Calculated properties

Task: estimate the HSE06 ΔSCF on r2SCAN+rVV10 geometries result for a Si atom (in Cl3Si; bonded to 3 Cl, and to O of the surface) of reacted SiCl4 (split into Cl3Si (on Hf and O) and Cl (on Hf)) on clean (001) face of HfO2 in the monoclinic phase (adsorbed at an areal density of 0.95/nm²) (remark: not checked against measurements; the surface is metastable, as it has a lower form; includes a rearrangement of the slab; other products may be lower).
Answer: Si 2p3/2 chemical shift referenced to the silicon atom bonded to 4 Cl in the free SiCl4 molecule -1.07 eV

Task: estimate the rev-vdW-DF2 result for AlH(CH3)* → AlH* + CH3* on the Al/Cu-terminated θ-CuAl2(101) surface.
Answer: aluminum-carbon distance in the activated complex (bond being broken) 2.43 angstrom, ν‡ (magnitude of the imaginary frequency, fixed slab) 93 cm-1, net Bader charge of the adsorbate at the transition state -0.04 e and ZPE correction to E_a,fwd -0.03 eV